HSE06@PBE predicts that ZrGeO4 (space group Cmmm) (at 3 GPa) has a computed smallest direct gap of 3.295 eV.
HSE06@PBE predicts that monoclinic ordered Ge₀.₅Si₀.₅O₂ (space group P2₁/c, #14) (+0.5% uniaxial deformation along [100]) has a computed band gap of 4.7 eV.
PBE predicts that monoclinic MnRu₃O₈ (space group C2/m, #12) ((001) plane strained biaxially by -1.5%) has a magnetic moment of 0.1 μB per atom.
PBE predicts that Li3SrAlTe4 (space group P-43m) has an elastic constant C44 of 8.19 GPa, a Poisson's ratio (Hill average) of 0.358, a longitudinal speed of sound in a polycrystal of 3.388 km/s, a transverse speed of sound in a polycrystal of 1.595 km/s and an elastic Debye temperature of 168.6 K.